Computed values

## VRu₂Ga(110) surface (space group Fm3̄m), 8.4 Å thick film
r2SCAN meta-GGA results
surface formation energy: 2.62 J/m²

## Zr4Sn2CN (space group P-3m1), (11-20) surface, 8.3 Å film
DFT-LDA results
remark: doubtful: it includes the strain energy of another functional's geometry
surface formation energy: 2.00 J/m²

## Y₃ScAl₄(110) surface (space group P4/mmm), 9.9 Å thick film
r2SCAN meta-GGA results
surface formation energy: 1.15 J/m²

## La2Zr3Zn2 (space group R3m), (11-20) surface, 12.7 Å film
HSE06 hybrid DFT results
remark: doubtful: it includes the strain energy of another functional's geometry
surface formation energy: 1.22 J/m²

## Rb4SSe (space group R-3m), (11-20) surface, 11.0 Å film
PBEsol+D3(BJ) results
remark: doubtful: it includes the strain energy of another functional's geometry
surface formation energy: 0.36 J/m²

## Sc2TiZn3 (space group P4/mmm), (110) surface, 13.7 Å film
r2SCAN meta-GGA results
surface formation energy: 1.58 J/m²

## MgLa2O4 (space group Cmce), (110) surface, 5.0 Å film
DFT (PBEsol) results
surface formation energy: 1.11 J/m²

## TiCu₂Ga(110) surface (space group Fm3̄m), 6.3 Å thick film
MACE-MPA-0 (machine-learned potential) results
surface formation energy: 1.50 J/m²

## Cu₄ZrS₄(001) surface (space group I4̄2m), 10.7 Å thick film
HSE06 hybrid DFT results
surface formation energy: 0.19 J/m²

## BaAl₂S₄ (barium thioaluminate) (space group I422), (100) surface, 11.5 Å thick film
PBEsol+D3(BJ) results
remark: doubtful: it includes the strain energy of another functional's geometry
surface formation energy: 0.49 J/m²

## AlSb (aluminum antimonide) (space group P4₂/mnm), (101) surface, 11.3 Å thick film
MACE-MPA-0 (machine-learned potential) results
surface formation energy: 0.47 J/m²

## CuInSn2 (space group P4/mmm), (110) surface, 11.3 Å film
HSE06 hybrid DFT results
remark: doubtful: it includes the strain energy of another functional's geometry
surface formation energy: 0.36 J/m²

## KLiZnO₂(110) surface (space group C2/m), 9.4 Å thick film
HSE06 hybrid DFT results
surface formation energy: 0.91 J/m²

## Hf₃C₂(112̄0) surface (space group R3̄m), 4.9 Å thick film
DFT (PBEsol) results
surface formation energy: 3.08 J/m²

## MgZrSn(100) surface (space group P4/nmm), 10.2 Å thick film
HSE12 results
remark: doubtful: it includes the strain energy of another functional's geometry
surface formation energy: 1.37 J/m²

## MgGa₂SiN₄(100) surface (space group I4̄2m), 11.4 Å thick film
PET-OMAD-S (machine-learned potential) results
surface formation energy: 3.20 J/m²